Computed values

Q: What does PET-MAD give for the (0001) surface of Ca2Th4P5 in P-3m1?
A: The MLIP molecular adsorption energy of H2O (MLIP-relaxed structures) is -0.78 eV.